Simulation summary

SnF2 (P41212), +2% biaxial strain in the (110) plane by PBEsol0 => calculated smallest direct gap 5.513 eV